Simulation summary

InGaZnO₄ with an amorphous structure, O atom (bonded to 1 In, 1 Ga and 2 Zn; 3.01 Å from the defect) at an O vacancy holding one H (charge -1; as H on metal; the missing O was bonded to 1 In, 1 Ga and 1 Zn; nearest metals Ga at 1.8 Å, Zn at 2.1 Å, In at 2.6 Å, Zn at 2.7 Å and Zn at 3.3 Å) by HSE06 on r2SCAN geometries (remark: such values missed their lab check; a learned potential made the glass; it may ionize in a larger cell; metals trap two of the electrons, and in HSE06 such forms are almost never as stable as charge +1; includes a lasting rearrangement of the glass) -> quadrupole coupling C_Q of ¹⁷O -2.76 MHz